Simulation summary

1. HSbS2 (P-1), neutral antimony self-interstitial (Sb_{i}), supercell size: 32 atoms, reference: pure elements: r²SCAN+D3(BJ) formation energy 1.87 eV
2. SrIrZn2 (R-3m), (11-20)-oriented surface, 10.7 Å thick layer: DFT (LDA) work function 3.82 eV
3. V2WSi2, (100) slab, thickness: approx. 10 Å, indexing: ordered cell, substitution: Ta for outermost V: DFT-PBEsol density of states within about 0.2 eV of the Fermi level 0.669 states/eV per atom
4. BiNbO4 (P-1), Fe substituting for Bi (7-fold site), 1 in 4: BEEF-vdW (remark: doubtful: it includes the strain energy of another functional's geometry) substitution energy 1.48 eV
5. Rb3BiF6 (R3), neutral rubidium vacancy defect (Vac_{Rb}) (site 1 of 3), supercell size: 30 atoms, reference: pure elements: WC (remark: doubtful: it includes the strain energy of another functional's geometry) formation energy 5.27 eV
6. Cs2LuAgBr6 (Fm-3m), neutral Cs vacancy, 30-atom cell, from the pure elements: DFT-PBEsol formation energy 4.64 eV
7. Sr2CdAs2 (Cmc21), (100) surface, 4.4 Å film: HLE16 ionization energy 3.67 eV
8. Ag2Cu7 (I4/mmm): DFT-PBEsol lowest optical phonon at the zone centre (negative if imaginary) 61.92 cm⁻¹
9. ScNi5 (P6/mmm), aluminum atom occupying a nickel lattice site (Al_{Ni}) (6-fold site), 10% Al doping: rMS-RPBEl density of states within about 0.4 eV of the Fermi level 0.947 states/eV per atom, spin polarisation near the Fermi level -21.47 %, largest spin moment on one atom 0.315 μB
10. MgTeMoO6 (P21212), nanosheet, 1 ML: DFT-HSE06 calculated smallest direct gap 4.491 eV, hole mass (harmonic mean over directions) 2.693 m_e
11. CaCuP2 (Cmcm): DFT (LDA) (remark: doubtful: it includes the strain energy of another functional's geometry) formation energy -0.67 eV per atom
12. Zr2GaSb3 (P-4m2), neutral gallium on the zirconium site (Ga_{Zr}), supercell size: 24 atoms, reference: pure elements: DFT-r2SCAN formation energy 3.73 eV
13. W3MoSe3Te5 (Cm), chromium atom occupying a tungsten lattice site (Cr_{W}) (site 2 of 3), 1 in every 6 substituted: r²SCAN+rVV10 calculated widest gap near the Fermi level 0.799 eV, calculated gap between filled and empty levels 0.799 eV
14. InGa4AlN6 (R3), neutral indium on the gallium site (In_{Ga}) (site 1 of 2), 24-atom supercell: SCAN calculated widest gap near the Fermi level 1.996 eV, calculated gap between filled and empty levels 1.996 eV
15. Hf5Fe2Au (I4/mcm), neutral iron on the gold site (Fe_{Au}), supercell size: 32 atoms, reference: pure elements: r²SCAN+rVV10 (remark: doubtful: it includes the strain energy of another functional's geometry) formation energy 2.34 eV
16. La2PbSnO6 (R3), N substituting for O (3-fold site), 1 in 24: DFT-r2SCAN substitution energy 4.82 eV